Calculated properties

| Crystal | Case | Method | Shortest bond from the adsorbed In to the surface's Al [Å] | Shortest bond from the adsorbed In to the surface's As [Å] |
|---|---|---|---|---|
| pristine (110) facet of AlAs | reaction InCH3(g) → InCH3* (adsorption of a growth species), periodic cell with a 1.36 nm² cross section | r²SCAN+rVV10 | 2.73 | 3.11 |